Computed values

## In<sub>8</sub>Te<sub>2</sub>Se<sub>3</sub>S<sub>3</sub> (P3m1)
HSE06@PBE results
calculated smallest direct gap: 0.674 eV